Al3NP2 in P3m1, neutral V_N defect (4-fold site), simulation box of 36 atoms / DFT (LDA) / theoretical maximum gap around the Fermi energy: 0.308 eV / theoretical ε(lowest unoccupied) − ε(highest occupied): 0.000 eV
CuGa2Hf2 in P4/mbm / DFT-PBEsol (remark: without LO-TO splitting) / highest phonon wavenumber at q = 0 (without LO–TO splitting): 256 cm-1
SnZnCrSe4 in Imma, Ge substituting for Sn, 1 in 4 / DFT-HSE06 / N(E) within ~0.4 eV of EF: 0.226 states/eV per atom / spin polarisation of the electronic states near the Fermi level: 32.22 % / total spin magnetic moment of the cell: 11.16 Bohr magnetons / largest atomic spin magnetic moment: 3.146 Bohr magnetons
Nb6PdW in I4/mmm, (1 0 0) face, film thickness 9.2 Å / DFT-r2SCAN / surface energy γ: 2.4 J/m^2
MgZn3O4 in Cc, neutral Zn interstitial, 32-atom cell, from the pure elements / DFT-PBEsol / formation energy E_f: 3.6 eV
CaFeO8PtSr3 in Amm2 / DFT-r2SCAN / average volume per atom: 13 Å3/atom
CNNbTi in P-6m2 / AM05 / N(E) within ~0.4 eV of EF: 0.496 states/eV per atom
Ca3CuN2O in P4/mmm, (1 1 0) face, film thickness 12.3 Å / HISS / N(E) within ~0.2 eV of EF: 0.317 states/eV per atom
Au3Cu in Pm-3m / OFR2 / N(E) within ~0.4 eV of EF: 0.276 states/eV per atom
Cu2MnNi in I-4m2 / MS-B86bl (remark: doubtful: it includes the strain energy of another functional's geometry) / formation enthalpy: -0.1 eV/atom
IrRu3S8 in R-3 / DFT-r2SCAN / average volume per atom: 15 Å3/atom
Ga2RhSr6 in P31m, neutral V_Ga defect, simulation box of 27 atoms / DFT-r2SCAN / N(E) within ~0.4 eV of EF: 0.701 states/eV per atom